Computed values

Calculations on NiFe2O4 (#91) with r2SCAN+U+rVV10 yield a shear modulus of 75 GPa and a Young's modulus of elasticity of 199 GPa. Experimentally, NiFe2O4 (Fd-3m) has a shear modulus of 73.4 GPa (polycrystal, 298 K) and a Young's modulus of 180 GPa.